{"formula": "Rb6ClBr5", "sg": "C2/m", "case": "+0.5% (100) biaxial strain", "xc": "DFT (PBEsol)", "electron effective mass m* [mₑ]": 0.31}
{"formula": "Zn6HgTe7", "sg": "R3m", "xc": "r2SCAN+D3(BJ)", "electron effective mass m* [mₑ]": 0.08}
{"formula": "Ga8Te2Se5S", "sg": "P3m1", "case": "uniaxial [11-20] strain of -1.5%, laterally clamped", "xc": "PBE+D3(BJ)", "electron effective mass m* [mₑ]": 0.12}
{"formula": "HfSiC2", "sg": "P3m1", "xc": "DFT (PBEsol)", "electron effective mass m* [mₑ]": 0.58}
{"formula": "CuAlF4", "sg": "Cmmm", "xc": "DFT-LDA", "electron effective mass m* [mₑ]": 0.60}
{"formula": "rock-salt MgS", "sg": "Fm-3m", "xc": "WC", "electron effective mass m* [mₑ]": 0.34}
{"formula": "YSb3Te6", "sg": "Cm", "case": "cell parameters taken from BiSb3Te6", "xc": "PBE+D3(BJ)", "remark": "doubtful: the gap is so narrow that the bands may be inverted", "electron effective mass m* [mₑ]": 0.17}
{"formula": "ZrSiO4", "sg": "F-43m", "case": "cell parameters taken from GeSiO4", "xc": "DFT (PBE)", "electron effective mass m* [mₑ]": 0.67}
{"formula": "W2Mo2S5Se3", "case": "sheet, ε_yy = +3.6%, other strain components zero, y in-plane and ⊥ shortest lattice vector", "xc": "r2SCAN meta-GGA", "electron effective mass m* [mₑ]": 0.36}
{"formula": "MgZnSiGeO6", "sg": "R3", "case": "+3% biaxial strain in the (0001) plane", "xc": "DFT (PBEsol)", "electron effective mass m* [mₑ]": 0.29}
{"formula": "Ge2SSe3", "sg": "C2", "xc": "DFT (PBEsol)", "electron effective mass m* [mₑ]": 0.92}
{"formula": "InGaAl2O6", "sg": "R3", "case": "under uniaxial strain of +3% in the [11-20] direction", "xc": "DFT (PBEsol)", "electron effective mass m* [mₑ]": 0.30}
{"formula": "ThO2", "sg": "Fm-3m", "case": "+2% (001) biaxial strain", "xc": "DFT-LDA", "remark": "doubtful", "electron effective mass m* [mₑ]": 1.48}
{"formula": "GeSn5O6", "sg": "Cm", "xc": "DFT (PBE)", "electron effective mass m* [mₑ]": 0.31}
{"formula": "CuGa5S8", "sg": "P-42m", "xc": "DFT-LDA", "electron effective mass m* [mₑ]": 0.18}
{"formula": "SrPbTi2O6", "sg": "P4/mmm", "xc": "DFT-LDA", "electron effective mass m* [mₑ]": 0.58}